Calculated properties

Within HSE06, Cr1 La2 O6 [C2/c] is found to have an electronic permittivity of 4.18, a refractive index of 2.04, a birefringence of 0.040, a reflectance below the gap of 0.118 and an electronic polarisability of 15.7 Å³ per formula unit. CrPO4 [Imma] was studied in HSE06, where its electronic permittivity equals 3.16, its refractive index equals 1.78, its birefringence equals 0.081, its reflectance below the gap equals 0.078 and its electronic polarisability equals 7.11 Å³ per formula unit. Within HSE06, Tl4GeS4 [Cc] is found to have an electronic permittivity of 7.38, a refractive index of 2.72, a birefringence of 0.133, a reflectance below the gap of 0.213 and an electronic polarisability of 39.9 Å³ per formula unit. Ba2 F2 Te1 [I4/mmm] was studied in HSE06, where its electronic permittivity equals 4.08, its refractive index equals 2.02, its birefringence equals 0.204, its reflectance below the gap equals 0.114 and its electronic polarisability equals 16.0 Å³ per formula unit. Cd1 Hg2 Mg1 Se4 [I-42m] was studied in r2SCAN and r2SCAN+rVV10, where its electronic permittivity equals 7.71, its ionic permittivity equals 7.42, its refractive index equals 2.78, its birefringence equals 0.066, its reflectance below the gap equals 0.221 and its electronic polarisability equals 37.0 Å³ per formula unit. Within r2SCAN, weberite calcium pyroantimonate is found to have an electronic permittivity of 3.65, an ionic permittivity of 12.9, a refractive index of 1.91, a birefringence of 0.018, a reflectance below the gap of 0.098 and an electronic polarisability of 15.7 Å³ per formula unit. Within r2SCAN, Ba2 Mg1 O12 Te3 [R-3m] (remark: has imaginary modes) is found to have an electronic permittivity of 3.52, a refractive index of 1.88, a birefringence of 0.007, a reflectance below the gap of 0.093, an electronic polarisability of 28.6 Å³ per formula unit and a highest polar longitudinal frequency of 835 cm-1. Within r2SCAN and r2SCAN+rVV10, ZrGeF6 [P2/c] is found to have an electronic permittivity of 2.88, an ionic permittivity of 34.9, a refractive index of 1.70, a birefringence of 0.099, a reflectance below the gap of 0.067 and an electronic polarisability of 9.57 Å³ per formula unit. Within r2SCAN and r2SCAN+rVV10, C<sub>4</sub>H<sub>2</sub>N<sub>5</sub>O<sub>6</sub>Rb [Pc] is found to have an electronic permittivity of 2.73, an ionic permittivity of 1.62, a refractive index of 1.65, a birefringence of 0.182, a reflectance below the gap of 0.060 and an electronic polarisability of 18.4 Å³ per formula unit. Ba1 Ir1 O6 Pd1 [P312] was studied in r2SCAN and HSE06, where its electronic permittivity equals 6.49, its ionic permittivity equals 7.46, its refractive index equals 2.55, its birefringence equals 0.862, its reflectance below the gap equals 0.190 and its electronic polarisability equals 21.1 Å³ per formula unit. Ba4 O1 Sb2 [I4mm] was studied in HSE06, where its electronic permittivity equals 7.63, its refractive index equals 2.76, its birefringence equals 0.069, its reflectance below the gap equals 0.219 and its electronic polarisability equals 41.4 Å³ per formula unit. cesium thiocyanate [Pnma] was studied in r2SCAN and r2SCAN+rVV10, where its electronic permittivity equals 2.79, its ionic permittivity equals 2.25, its refractive index equals 1.67, its birefringence equals 0.154, its reflectance below the gap equals 0.063 and its electronic polarisability equals 9.09 Å³ per formula unit. LaMgAuP2 [P3m1] was studied in HSE06, where its electronic permittivity equals 12.6, its refractive index equals 3.55, its birefringence equals 0.034, its reflectance below the gap equals 0.315 and its electronic polarisability equals 20.7 Å³ per formula unit. Cl1 O4 Sb3 [P2/c] was studied in r2SCAN, where its electronic permittivity equals 4.74, its ionic permittivity equals 43.6, its refractive index equals 2.18, its birefringence equals 0.098, its reflectance below the gap equals 0.137 and its electronic polarisability equals 19.4 Å³ per formula unit. ZnIn3AsTe4 [P1] was studied in r2SCAN and r2SCAN+rVV10, where its electronic permittivity equals 9.39, its ionic permittivity equals 2.94, its refractive index equals 3.06, its birefringence equals 0.030, its reflectance below the gap equals 0.258 and its electronic polarisability equals 51.0 Å³ per formula unit. Ag1 In1 Mn1 Te3 [Cm] was studied in HSE06, where its electronic permittivity equals 7.56, its refractive index equals 2.75, its birefringence equals 0.027, its reflectance below the gap equals 0.218 and its electronic polarisability equals 32.0 Å³ per formula unit.